Calculated properties

crystal  symmetry  case  method  remark  result
elemental bismuth (Bi)  -  (11-20) film, approximately 14 Å thick, with Sn on the outermost Bi sites  HSEsol  -  computed band-gap energy 0.0 eV
cubic K3RbH4  No. 221  -  TPSS  -  conduction-band effective mass 0.53 m_e
(1 1 0) orthorhombic PtGa4 surface  No. 68  t_film = 10.1 Å  PBEsol  -  surface formation energy 0.8 J/m^2
4H-SiC  P63mc  Sb substituting for Si (site 2 of 2), 1 in 16  PBE  doubtful  substitutional energy 4.6 eV